With PBEsol with spin–orbit coupling + Landauer transport, we obtain for the (30$\bar{3}$1) twin interface in WC-type TaN (remark: the same calculation in r2SCAN missed its lab check on pure metals' clean boundaries; sensitive to the cell, as the crystal has few channels; may not be converged) an ASR (area-specific resistance) of 192 fΩ m², a mean electron reflectance of 76.7 % and a G/A (Landauer) of 0.003999 ×10¹⁵ S/m². Calculations on the (Y$_\text{Hf}$ + Al$_\text{Zr}$) complex in HfO$_{4}$Zr in Pc (polar orthorhombic phase, Hf and Zr in alternate (001) planes, charge -1, spin 1/2, about C1 symmetry, nucleus: Y with 7 O at 2.14 to 2.43 Å, part of the defect, 2.43 Å from the atom with the most spin) with r²SCAN on HSE06 geometries (remark: this charge is never the stable one; the isotropic part lacks core polarization) yield an isotropic HFCC of ⁸⁹Y of 0.97 MHz and a ⁸⁹Y uniaxial hyperfine constant (A∥ − a$_{iso}$)/2 of -0.51 MHz. Calculations on the Ga$_\text{Zr}$ defect in monoclinic O$_{2}$Zr in P2$_{1}$/c (charge 0, spin 1/2, about C1 symmetry, nucleus: Zr with 7 O at 2.03 to 2.28 Å, 2.28 Å from the atom with the most spin) with PBEsol on HSE06 geometries (remark: a lower, rearranged state exists; the isotropic part is numerically unsure by about 3 MHz; the isotropic part lacks core polarization) yield a ⁹¹Zr Fermi contact term A$_{iso}$ of 6.99 MHz. Calculations on Pt on Al's site in α-Al2O3 in R-3c (charge -2, spin 1/2, about C1 symmetry, nucleus: Al with 6 O at 1.86 to 1.97 Å, 4.59 Å from the atom with the most spin) with DD-PBE0 on HSE06 geometries (remark: this charge is never the stable one; the isotropic part lacks core polarization) yield an isotropic hyperfine parameter a for ²⁷Al of 5.84 MHz and a ²⁷Al dipolar hyperfine coupling b (A$_{∥}$ = a$_{iso}$ + 2b) of 0.54 MHz. Calculations on Si–N bond cleavage by F⁻ in the silicon nitride cluster model Si(NH$_{2}$)$_{3}$-NH$_{2}$ in aqueous solution (cluster-continuum, 1 added explicit waters, etchant at 1 M, addition–elimination via an adduct) with r²SCAN-D4/SMD//B3LYP-D4 (remark: this method missed its lab check; with so few waters the separated reactants lie too high, so the etchant seems too reactive) yield a Gibbs free energy of the product complex relative to the separated reactants at 25 °C of -22.2 kJ/mol. With rev-vdW-DF2, we obtain for Si$_{3}$H$_{8}$* on Mo$_{3}$Si(110) (Si-terminated) with 14.8 F per nm² pre-adsorbed (slab area 1.35 × 10⁻¹⁴ cm² per cell) (remark: the surface itself rearranges; the layer rearranges into a lower form than its reference; it may split as it lands; may include a further rebuilding of the surface) a maximum Si-H bond length within the adsorbate of 1.50 Å and a Si–Si bond length in the adsorbate of 2.35 Å. Calculations on the Fe$_\text{Sc}$ defect in cubic O$_{3}$Sc$_{2}$ in Ia$\bar{3}$ (at the 8a Wyckoff position, CN = 6 (O), d$_{avg}$ = 2.12 Å, Δμ$_{i}$ = 0 for all exchanged species, referenced to the pure elements) with r²SCAN with HSE06 band edges (remark: not checked against measurements) yield a formation energy with the Fermi level at midgap of 5.83 eV and an energetically most favorable charge state, Fermi level halfway between VBM and CBM of 0.00 e. With harmonic transition-state theory on r²SCAN+rVV10//rev-vdW-DF2, we obtain for SiH$_{4}$(ads) → SiH$_{3}$(ads) + H(ads) on Si-terminated NbSi$_{2}$(10$\bar{1}$2), CH$_{3}$O-precovered at 7.8 nm⁻² (slab area 1.53 × 10⁻¹⁴ cm² per cell) (remark: the same calculation in rev-vdW-DF2 missed its lab check on clean surfaces' barriers; the surface itself rearranges; an adsorbed state may be short-lived; it may split as it lands; the layer rearranges into a higher form than its reference, and a lower one may exist; no saddle was found on the path) a log10(k$_{f}$/s⁻¹) at 200 °C of 4.1, a log10(k$_{f}$/s⁻¹) at 300 °C of 5.1 and a log10(k$_{f}$/s⁻¹) at 400 °C of 5.8. Calculations on O_C + H near the 4H-SiC/SiO$_{2}$ interface (polar faces) (depth 4.2 Å in the 4H-SiC, SiO$_{2}$ on Si-face (0001), interface 1) with HSE06 (remark: one site in one model; not checked against measurements) yield a passivation reaction energy referenced to H$_{2}$ molecules, with the Fermi level at midgap of 4H-SiC (negative = exothermic) of 0.10 eV. With HSE06 on r²SCAN geometries, we obtain for an O atom (bonded to 1 In and 2 Ga; 2.92 Å from the defect) at interstitial H (charge -1; as a hydroxyl; nearest metals Ga at 2.3 Å, Zn at 2.6 Å, In at 2.7 Å, Ga at 2.7 Å and Ga at 3.0 Å) in amorphous oxide with a metal composition of In:Ga:Zn = 3:2:1 (remark: such values missed their lab check; a learned potential made the glass; it may ionize in a larger cell; metals trap two of the electrons, and in HSE06 such forms are almost never as stable as charge +1) a ¹⁷O C_Q of 5.28 MHz. With HSE06, we obtain for Ru on Ge's site in rutile GeO2 in P42/mnm (charge +1, spin 3/2, about D2h symmetry, nucleus: Ge with 6 O at 1.85 to 1.91 Å, 2.93 Å from the atom with the most spin, mean of 2 alike) a ⁷³Ge NQCC (eQV_zz/h) of 13.7 MHz, a quadrupole asymmetry parameter of 0.71, an atomic spin population (Voronoi partitioning) of 0.011 electrons, a local s-channel spin population (PAW-sphere projection) of 0.007 electrons, a p-orbital spin population in the atom's PAW sphere of 0.007 electrons and a N$_{d}$↑ − N$_{d}$↓ in the atom's PAW sphere of 0.001 electrons. With LAK on r²SCAN geometries, we obtain for an O atom (bonded to 4 In; 2.73 Å from the defect) at an O vacancy holding one H (charge -1; as H on metal; the missing O was bonded to 3 In and 1 Zn; nearest metals In at 1.6 Å, In at 2.0 Å, Zn at 2.1 Å, In at 2.7 Å and In at 3.4 Å) in amorphous In-Ga-Zn oxide (In:Ga:Zn = 5:1:3) (remark: such values missed their lab check; a learned potential made the glass; it may ionize in a larger cell; metals trap two of the electrons, and in HSE06 such forms are almost never as stable as charge +1) a ¹⁷O C_Q of 1.40 MHz.